DFT results

Calculations on Cs2Na2Mg4As3P (I4mm) with PBEsol (remark: without LO-TO splitting) yield an ω_max(Γ) of 348 1/cm.